{"compound": "AlTi₂Ho", "space_group": "#166", "method": "DFT (r2SCAN)", "formation enthalpy [eV atom⁻¹]": -0.20}
{"compound": "Pd₃Ni₂", "space_group": "#123", "method": "DFT (r2SCAN)", "formation enthalpy [eV atom⁻¹]": 0.01}